At the r2SCAN+rVV10 level, a film of rhombohedral KErS2(10-11) on orthorhombic YF3(111), fit 2 shows an ideal work of separation (W_sep) of 1.05 J/m2, a shortest interatomic distance across the interface of 2.23 Å and an interface dipole barrier of -0.349 eV.
At the r2SCAN+rVV10 level, a film of cubic BaNbO3(100) on cubic ZnRh2O4(100) (remark: this method failed a lab check: work of separation) shows an ideal work of separation (W_sep) of 3.57 J/m2.
According to r2SCAN+rVV10, Cmc21 K2Se3(110) on Pnma GeS(100) has an ideal work of separation (W_sep) of 0.274 J/m2, a shortest interatomic distance across the interface of 3.00 Å and an interface dipole barrier of -0.630 eV.
At the r2SCAN+rVV10 level, a film of trigonal Zr5Te6(10-11) on cubic ZnTe(110) (remark: this method failed a lab check: work of separation) shows an ideal work of separation (W_sep) of 0.483 J/m2.
According to r2SCAN+rVV10, 2L-Bi2TeSe2 (remark: this method failed a lab check: work of separation) has a work of adhesion (W_ad) of 0.297 J/m2.
According to r2SCAN+rVV10, Immm CsO(013) on Fm-3m LiCl(100), fit 2 has an ideal work of separation (W_sep) of 0.0985 J/m2, a shortest interatomic distance across the interface of 3.38 Å and an interface dipole barrier of -0.130 eV.
According to r2SCAN+rVV10, a film of tetragonal Pd4S(001) on cubic Dy2O3(110) (remark: this method failed a lab check: work of separation) has an ideal work of separation (W_sep) of 1.57 J/m2.
According to r2SCAN+rVV10, a film of rhombohedral Bi(0001) on cubic Ag(111) has an ideal work of separation (W_sep) of 0.972 J/m2, a shortest interatomic distance across the interface of 2.83 Å and a contact potential difference (CPD) of -0.579 eV.
At the r2SCAN+rVV10 level, a film of orthorhombic Mo2C(010) on cubic Mo(110), fit 2 shows an ideal work of separation (W_sep) of 5.19 J/m2, a shortest interatomic distance across the interface of 2.09 Å and a contact potential difference (CPD) of -0.175 eV.
At the r2SCAN+rVV10 level, P63/mmc SrAgP(10-10) on F-43m GaAs(110) shows an ideal work of separation (W_sep) of 0.545 J/m2, a shortest interatomic distance across the interface of 2.45 Å and an interface dipole barrier of -0.932 eV.
At the r2SCAN+rVV10 level, Pna21 CdP2(100) on Pnma Na2S5(001) shows an ideal work of separation (W_sep) of 0.466 J/m2, a shortest interatomic distance across the interface of 2.62 Å and an interface dipole barrier of 0.875 eV.
According to r2SCAN+rVV10, a film of orthorhombic W2C(101) on rhombohedral GaGeTe(0001) (remark: this method failed a lab check: work of separation) has an ideal work of separation (W_sep) of 1.59 J/m2.
At the r2SCAN+rVV10 level, a film of cubic ZnS(110) on tetragonal Ba2HfS4(001) shows an ideal work of separation (W_sep) of 0.431 J/m2, a shortest interatomic distance across the interface of 2.37 Å and an interface dipole barrier of 1.61 eV.
At the r2SCAN+rVV10 level, a film of orthorhombic Ga(001) on tetragonal V3S(110) shows an ideal work of separation (W_sep) of 2.28 J/m2, a shortest interatomic distance across the interface of 2.50 Å and a contact potential difference (CPD) of 0.747 eV.
At the r2SCAN+rVV10 level, a film of monoclinic InGa3N4(010) [wurtzite (11-20)] on tetragonal Cu2ZnSnS4(100) shows an ideal work of separation (W_sep) of 1.35 J/m2, a shortest interatomic distance across the interface of 1.78 Å and an interface dipole barrier of -0.608 eV.
At the r2SCAN+rVV10 level, a film of hexagonal YSF(0001) on hexagonal Al5C3N(0001) shows an ideal work of separation (W_sep) of 0.771 J/m2, a shortest interatomic distance across the interface of 1.82 Å and an interface dipole barrier of 1.45 eV.
According to r2SCAN+rVV10, a film of rhombohedral TlBiS2(0001) on cubic GaAs(111)B has an ideal work of separation (W_sep) of 0.510 J/m2, a shortest interatomic distance across the interface of 2.39 Å and an interface dipole barrier of -1.55 eV.
According to r2SCAN+rVV10, a film of cubic InSb(110) on cubic SrF2(110) has an ideal work of separation (W_sep) of 0.253 J/m2, a shortest interatomic distance across the interface of 2.16 Å and an interface dipole barrier of 1.17 eV.
According to r2SCAN+rVV10, a film of tetragonal Th2N2Te(103) on cubic BaZrO3(110) has an ideal work of separation (W_sep) of 1.69 J/m2, a shortest interatomic distance across the interface of 2.15 Å and an interface dipole barrier of 0.287 eV.
At the r2SCAN+rVV10 level, a film of tetragonal AgAlS2(110) on tetragonal La2O2Te(102) shows an ideal work of separation (W_sep) of 0.921 J/m2, a shortest interatomic distance across the interface of 1.77 Å and an interface dipole barrier of 2.10 eV.
According to r2SCAN+rVV10, Nb(110) on Y2O3(110) (bixbyite structure) (remark: this method failed a lab check: a work of adhesion's change between two substrates) has a separation work of 1.59 J/m2, a work of adhesion (lesser of the work of separation and twice the metal surface energy) of 1.59 J/m2 and an equilibrium contact angle of 111 °.
At the r2SCAN+rVV10 level, a film of cubic Na(110) on monoclinic Pt3Si(110), fit 2 shows an ideal work of separation (W_sep) of 1.82 J/m2, a shortest interatomic distance across the interface of 2.75 Å and a contact potential difference (CPD) of -2.61 eV.
According to r2SCAN+rVV10, a film of rhombohedral CrGeTe3(0001) on trigonal La2O3(0001) has an ideal work of separation (W_sep) of 0.428 J/m2, a shortest interatomic distance across the interface of 3.36 Å and an interface dipole barrier of -0.100 eV.
At the r2SCAN+rVV10 level, a film of cubic CaS(100) on tetragonal LaSF(001), fit 2 shows an ideal work of separation (W_sep) of 0.333 J/m2, a shortest interatomic distance across the interface of 3.05 Å and an interface dipole barrier of -0.447 eV.